Computed values

Calculations on Na2HfF6 [P-31m] with r2SCAN yield a cell volume per atom of 13.7 A^3/atom.